Calculated properties

Janus SSeSn [P3m1, no. 156], isolated sheet, 3L | PBE+D3(BJ) | mean NN distance 2.642 Å | out-of-plane distance between the outermost atoms 14.95 Å | mean interlayer distance 5.935 Å
ZrTi3O8 [P2], neutral Ti vacancy (site 1 of 3), 24-atom cell | r2SCAN meta-GGA | total spin magnetic moment of the cell 4 Bohr magnetons | max. atomic spin moment m<sub>s</sub> 0.781 Bohr magnetons
monoclinic Al<sub>2</sub>Cu<sub>3</sub> [C2/m, no. 12] | DFT (PBEsol) | DOS within ~0.2 eV of E<sub>F</sub> 0.201 states/eV per atom
triclinic HfN<sub>4</sub>NbTi<sub>2</sub> [P-1, no. 2], Ti<sub>Nb</sub><sup>×</sup> center, 32-atom simulation cell | r2SCAN meta-GGA | DOS within ~0.4 eV of E<sub>F</sub> 0.396 states/eV per atom
hexagonal AsHgK [P6<sub>3</sub>/mmc, no. 194], V<sub>As</sub><sup>×</sup> center, 24-atom simulation cell | HSE06 hybrid DFT (remark: doubtful) | total spin magnetic moment of the cell 0.500 Bohr magnetons | max. atomic spin moment m<sub>s</sub> 0.042 Bohr magnetons
Zr4Sc2GaTe2 [Amm2] | PET-OMat-S (machine-learned potential) | bulk elastic modulus 96 GPa
trigonal MoN<sub>4</sub>NbTi<sub>2</sub> [P-3m1, no. 164], Mo<sub>Nb</sub><sup>×</sup> center, 32-atom simulation cell | rev-vdW-DF2 | DOS within ~0.4 eV of E<sub>F</sub> 0.582 states/eV per atom
NbSiC2 [P63mc], Ga substituting for Si, 25% Ga | DFT (PBE) (remark: doubtful) | c-axis lattice parameter 10.95 Å | average nearest-neighbor distance at the 4-coordinate dopant site 2.032 Å | per-atom volume change ΔV/V<sub>0</sub> 2.442 %